Simulation summary

When the reaction B-C + NH3 → B-NH2 + H-C of one molecule with one B-C bond in amorphous Si₂₈B₂₄N₅₄C₈H₁₀ cell representing SiBCN with 8 at.% H (at one 1.72 Å bond picked for a low transition state, with the attacked B bonded to 1 N and 2 C, and the leaving C to 4 B at angles of 87°, 109° and 119° to the bond, with the molecule beside it, before it reacts) is calculated with r²SCAN+rVV10 (remark: the glass is a bond-switching model), the r(B_attacked–C_leaving) is 1.90 angstrom, the interatomic distance from the attacked B center to the N of the reacting molecule is 1.60 angstrom, the distance between the N of the molecule and the transferred H is 1.05 angstrom and the separation between the departing carbon and the hydrogen being transferred is 2.74 angstrom.